Computed values

Li4FeRuO6 (No. 5), Mössbauer signal from 99Ru nuclei by r2SCAN → Ru Mössbauer shift δ (w.r.t. Ru metal) 0.05 mm/s, ruthenium nuclear quadrupole coupling e²Qq -0.07 mm/s, EFG tensor eigenvalue Vzz for Ru -0.94 ×10²¹ V/m², EFG asymmetry parameter η at the Ru site 0.01
La2RuRh3As4 (P-4m2), 99Ru Mössbauer spectrum by r2SCAN → Ru Mössbauer shift δ (w.r.t. Ru metal) -0.61 mm/s, ruthenium nuclear quadrupole coupling e²Qq -0.44 mm/s, EFG tensor eigenvalue Vzz for Ru -5.64 ×10²¹ V/m², EFG asymmetry parameter η at the Ru site 0.00
CoRuIr (No. 63), Mössbauer signal from 99Ru nuclei by r2SCAN → Ru Mössbauer shift δ (w.r.t. Ru metal) -0.07 mm/s, ruthenium nuclear quadrupole coupling e²Qq 0.09 mm/s, EFG tensor eigenvalue Vzz for Ru 1.22 ×10²¹ V/m², EFG asymmetry parameter η at the Ru site 0.63
Fe2RuGa (F-43m), 99Ru Mössbauer spectrum by r2SCAN → Ru Mössbauer shift δ (w.r.t. Ru metal) -0.36 mm/s, ruthenium nuclear quadrupole coupling e²Qq 0.00 mm/s
CsTlRuF6 (No. 44), Mössbauer signal from 99Ru nuclei by r2SCAN → Ru Mössbauer shift δ (w.r.t. Ru metal) -0.32 mm/s, ruthenium nuclear quadrupole coupling e²Qq 1.66 mm/s, EFG tensor eigenvalue Vzz for Ru 21.5 ×10²¹ V/m², EFG asymmetry parameter η at the Ru site 0.09
MgRuSn (No. 129), Mössbauer signal from 99Ru nuclei by r2SCAN → Ru Mössbauer shift δ (w.r.t. Ru metal) -0.54 mm/s, ruthenium nuclear quadrupole coupling e²Qq 0.35 mm/s, EFG tensor eigenvalue Vzz for Ru 4.56 ×10²¹ V/m², EFG asymmetry parameter η at the Ru site 0.00
MnFeRu2 (No. 123), Mössbauer signal from 99Ru nuclei by r2SCAN → Ru Mössbauer shift δ (w.r.t. Ru metal) -0.13 mm/s, ruthenium nuclear quadrupole coupling e²Qq 0.08 mm/s
NbRuPd (No. 12), Mössbauer signal from 99Ru nuclei by r2SCAN → Ru Mössbauer shift δ (w.r.t. Ru metal) -0.06 mm/s, ruthenium nuclear quadrupole coupling e²Qq 0.69 mm/s, EFG tensor eigenvalue Vzz for Ru 8.89 ×10²¹ V/m², EFG asymmetry parameter η at the Ru site 0.05
half-Heusler HfRuSb, Mössbauer signal from 99Ru nuclei by r2SCAN → Ru Mössbauer shift δ (w.r.t. Ru metal) -0.24 mm/s, ruthenium nuclear quadrupole coupling e²Qq 0.00 mm/s
Zr3Ni2Ru (No. 123), Mössbauer signal from 99Ru nuclei by r2SCAN → Ru Mössbauer shift δ (w.r.t. Ru metal) 0.02 mm/s, ruthenium nuclear quadrupole coupling e²Qq 0.03 mm/s, EFG tensor eigenvalue Vzz for Ru 0.41 ×10²¹ V/m², EFG asymmetry parameter η at the Ru site 0.00
Mg3RuIr2Sn3 (No. 189), Mössbauer signal from 99Ru nuclei by r2SCAN → Ru Mössbauer shift δ (w.r.t. Ru metal) -0.53 mm/s, ruthenium nuclear quadrupole coupling e²Qq 0.74 mm/s, EFG tensor eigenvalue Vzz for Ru 9.59 ×10²¹ V/m², EFG asymmetry parameter η at the Ru site 0.00
Sr2RuPdN (No. 123), Mössbauer signal from 99Ru nuclei by r2SCAN → Ru Mössbauer shift δ (w.r.t. Ru metal) 0.04 mm/s, ruthenium nuclear quadrupole coupling e²Qq -1.73 mm/s, EFG tensor eigenvalue Vzz for Ru -22.3 ×10²¹ V/m², EFG asymmetry parameter η at the Ru site 0.00